Computed values

At the HSE06 level, Ga3AlBP5 [Imm2] (on the lattice of Ga3AlBAs5) shows a calculated band gap E_g of 1.64 eV. According to PET-OMat-S (machine-learned potential), Cr3Fe3Ir2N2 [Fmmm] has an average volume per atom of 11.1 Å^3/atom. According to PET-OMat-S (machine-learned potential), MgCd3Zn2Se6 [P3m1] (+2.4% biaxial strain in the (11-20) plane, other dimensions held) (remark: without LO-TO splitting) has an ω_max(Γ) of 273 cm⁻¹. At the r²SCAN level, ordered Ba0.75Sr0.25IBr [Pm] shows a relative permittivity ε_r (electronic contribution, averaged over directions) of 3.807 and an isotropically averaged refractive index n(λ → ∞) of 1.951. At the r²SCAN level, Nb4V2CN5 [P3m1] shows an average volume per atom of 10.1 Å^3/atom. At the HSE06 level, Ba2PdCuP2 [P-6m2] shows an average volume per atom of 24.0 Å^3/atom. At the PBEsol level, Sr2GaBiO6 [C2/m] shows a formation enthalpy of -2.05 eV per atom. According to r²SCAN, CuHg2GaTeS3 [P1] has a softest optical mode frequency at q = 0 (negative if unstable) of 28.03 cm⁻¹. According to r²SCAN+rVV10, BePb3S4 [I-42m] has an average volume per atom of 28.4 Å^3/atom. According to r²SCAN, Ca2OsO6 [P-3] has a formation enthalpy of -2.04 eV per atom. At the HSE06 level, NiAu2CuSn2 [Immm] (+0.75% uniaxial strain along [001]) shows a calculated band gap E_g of 0.00 eV. According to PET-OMAD-S (machine-learned potential), Zr2S [P63/mmc] (+1.5% uniaxial strain along [0001]) has a softest optical mode frequency at q = 0 (negative if unstable) of 62.37 cm⁻¹. At the PET-OMat-S+D3(BJ) (machine-learned potential) level, CuIn3P2Te2 [P-4m2] shows a bulk modulus B_0 of 56 GPa. At the r²SCAN level, Ta3VPt4Al4 [P-43m] shows a CBM effective mass of 0.20 m₀. According to r²SCAN, CaZn2H3O3F3 [Cm] has an average volume per atom of 11.0 Å^3/atom. According to HSE06, ordered Mg0.25Hg0.75S [C2/m] has an average volume per atom of 21.8 Å^3/atom.